Computed values

the reactant complex of the gas-phase ligand exchange Al(CH3)2Cl + SiH2Cl2 → Al(CH3)Cl2 + SiH2ClCH3, singlet by ωB97X-D3(BJ) -> r(Al–C) of the scissile bond 1.94 angstrom, Mayer bond order of the reaction's scissile Al–C bond 1.10, r(Si–Cl) of the scissile bond 2.10 angstrom, Mayer bond order of the reaction's scissile Si–Cl bond 0.97, Al–Cl distance (bond formed in the reaction) 2.55 angstrom, Mayer bond order (MBO) of the Al–Cl bond created during the reaction 0.32
complex of BH(CH3)2 with AlH2(CH3) formed when B(CH3)3 and AlH3 exchange ligands in the gas phase, multiplicity = 1 by ωB97X-D3(BJ) -> Al–C distance (bond formed in the reaction) 1.94 angstrom, Mayer bond order (MBO) of the Al–C bond created during the reaction 1.12